DFT results

When Cr2BF9 (No. 213) is calculated with r2SCAN+U+rVV10 (remark: the magnetic order is undecided), the magnetic moment per atom is 0.50 Bohr magnetons per atom. We ran HSE on SrSm2O4 (Pnma) and found that its density is 6.91 g/cm^3 and its decomposition energy (negative if stable) is 26 meV/atom.